DFT results

crystal & space group & system & functional & result \\
\hline
Ag2Na2Cl3Br & Pmm2 & +1.6% biaxial strain in the (001) plane & GGA-PBE & energy relative to the unstrained cell 1.397 meV/atom; mean in-plane stress, positive in tension 0.685 GPa \\
cubic zinc selenide & - & -2.25% biaxial strain in (110), no Poisson relaxation & rSCAN & energy relative to the unstrained cell 11.72 meV/atom; mean in-plane stress, positive in tension -3.816 GPa \\
hexagonal Nb$_{4}$C$_{2}$PS & P$\bar{6}$m2, #187 & under biaxial strain of -1.2% in the (0001) plane & SevenNet-l3i5 (machine-learned potential) & energy relative to the unstrained cell 2.594 meV/atom; mean in-plane stress, positive in tension -2.524 GPa \\
rhombohedral KYS$_{2}$ & R$\bar{3}$m, #166 & under biaxial strain of +3% in the (0001) plane & GGA-PBE & energy relative to the unstrained cell 14.12 meV/atom; mean in-plane stress, positive in tension 2.777 GPa \\
LaYAl2O6 & I-42m & +0.8% uniaxial strain along [100] & GGA-PBE & energy relative to the unstrained cell 0.529 meV/atom; uniaxial stress, positive in tension 2.187 GPa \\
rhombohedral Hf$_{5}$CN$_{4}$ & R$\bar{3}$m, #166 & under biaxial strain of -1.5% in the (0001) plane & MACE-MPA-0 (machine-learned potential) & energy relative to the unstrained cell 8.455 meV/atom; mean in-plane stress, positive in tension -7.790 GPa \\
monoclinic InGaN$_{2}$ & Cm, #8 & +3% strain along [001], no Poisson relaxation & GFN1-xTB (tight binding) & energy relative to the unstrained cell 6.712 meV/atom; uniaxial stress, positive in tension 4.705 GPa \\
rhombohedral GaAlSb$_{2}$ & R3m, #160 & under biaxial strain of +1.5% in the (0001) plane & PET-MAD-S 1.6 (machine-learned potential) & energy relative to the unstrained cell 4.320 meV/atom; mean in-plane stress, positive in tension 1.553 GPa \\